DFT results

We ran rev-vdW-DF2 on r2SCAN+rVV10 geometries on one Ar atom on free-standing monolayer 1H-MoS2 with one Mo vacancy (remark: r2SCAN+rVV10 missed its lab check on the few such cases measured; a lower site may be missing; partly strain, at r2SCAN+rVV10's lattice constant) and found that its ΔE‡ for passage through the sheet from the physisorption well is 4.19 eV.

When one He atom on free-standing monolayer h-BN with a triangular nine-atom hole (six B and three N) whose 9 rim atoms each carry one H is calculated with RPBE-D3(0) on r2SCAN+rVV10 geometries (remark: r2SCAN+rVV10 missed its lab check on the few such cases measured; partly strain, at r2SCAN+rVV10's lattice constant; this method shows no barrier at that structure), the ΔE‡ for passage through the sheet from the physisorption well is -0.008 eV.

We ran rev-vdW-DF2 on r2SCAN+rVV10 geometries on one HF molecule on free-standing nanoporous graphene (a C10 unit of two fused rings removed, 8 edge atoms each passivated by one H) (remark: r2SCAN+rVV10 missed its lab check on the few such cases measured; partly strain, at r2SCAN+rVV10's lattice constant) and found that its ΔE‡ for passage through the sheet from the physisorption well is 0.247 eV.